Computed values

DD-RSH-CAM gives a hydrogen interstitial (H_i) in CaGe4O9 (C2) a (1+/1−) thermodynamic transition level above the valence band edge of 5.90 eV and a (1+/1−) thermodynamic transition level below the conduction band edge of 1.24 eV. HSE06 hybrid DFT gives a cerium dopant on a lithium site (CeLi) in Li8N2Se (I41md) (Wyckoff position 4a (0, 0, 0.42)) a (3+/2+) thermodynamic transition level above the valence band edge of 1.12 eV, a (3+/2+) thermodynamic transition level below the conduction band edge of 1.88 eV, a (2+/0) thermodynamic transition level above the valence band edge of 2.81 eV, a (2+/0) thermodynamic transition level below the conduction band edge of 0.19 eV, a (0/2−) thermodynamic transition level above the valence band edge of 2.99 eV and a (0/2−) thermodynamic transition level below the conduction band edge of 0.01 eV. HSE06 hybrid DFT predicts that a rhenium dopant on a molybdenum site (ReMo) in LiInMo3O8 (P3m1) (remark: further charges may be stable) has a (1+/0) thermodynamic transition level above the valence band edge of 1.34 eV and a (1+/0) thermodynamic transition level below the conduction band edge of 1.34 eV. r2SCAN with HSE06 band edges predicts that a bismuth-on-rubidium antisite defect (BiRb) in RbBiCr4O14 (P21/c) (remark: further charges may be stable) has a (2+/1+) thermodynamic transition level above the valence band edge of 2.21 eV and a (2+/1+) thermodynamic transition level below the conduction band edge of 1.21 eV.